We ran B3LYP-D4/C-PCM on the fifth transition state in the aqueous cleavage of the Si-N bond of Si(NH2)2F-NHSiH3 (a cluster model of silicon nitride) by HF2⁻ (3 further explicit waters, etchant at 1 mol/L, associative path; at this point: Si-N breaks) and found that its Si–N distance to the leaving group is 2.494 Å and its absolute value of the imaginary frequency is 109 cm⁻¹.

We ran B3LYP-D4/C-PCM on the second intermediate formed during Si–N scission of Si(NH2)2F-NHSiH3 (Si3N4 cluster model) by aqueous HF (1 further explicit water, etchant at 1 mol/L, associative path; at this point: adduct) and found that its Si–N distance to the leaving group is 2.058 Å.

We ran ωB97X-D3(BJ) on the transition state of the gas-phase reaction Zr(N(CH3)2)4 + cyclo[NHSiH2NHSiH2] → Zr(NHSiH2NHSiH2N(CH3)2)(N(CH3)2)3 (singlet path, step 2 of 2; second reactant: a molecular model of a silazane ring of two Si; surface modeled: silicon nitride) and found that its separation of the silicon and nitrogen atoms between which the reaction forms a bond is 1.97 Å and its Mayer bond index of the Si-N bond that the reaction creates is 0.61.

When the second transition state in the aqueous cleavage of the Si-N bond of Si(OSi(OH)3)(OH)2-NHSiH3 (a cluster model of nitride with silica on it) by HF2⁻ (3 further explicit waters, etchant at 1 mol/L, associative path; at this point: 2 H transfers) is calculated with B3LYP-D4/C-PCM, the Si–N distance to the leaving group is 1.802 Å and the absolute value of the imaginary frequency is 841 cm⁻¹.